Computed values

Crystal; Case; Method; Remark; Result
low-density amorphous SiO₂; one HCl molecule, passing through a ring of 9 Si and 9 O at one periodic cell's bottleneck, centred 2.72 Å from the nearest atom of the undisturbed structure, closest contact 2.71 Å between H of the gas and O of the glass; transition-state theory on r²SCAN+rVV10; "not checked against measurements; the glass is a bond-switching model; may hold only below about 10^5 Pa; the top is approximate, as no saddle converged; uncertain by an order of magnitude or more; a real film may be far more permeable"; log10 of the permeability in mol/(m s Pa) (that cell's, dilute gas, 25 °C) -13.0
one Ru atom on defect-free freestanding single-layer 1T-TiS₂; -; rev-vdW-DF2 on r²SCAN+rVV10 geometries; the same calculation in r2SCAN+rVV10 missed its lab check; "binding energy (at its deepest site, against the free atom, positive if bound) 5.76 eV; energy relative to the free atom (at the transition state for passing through) -4.16 eV"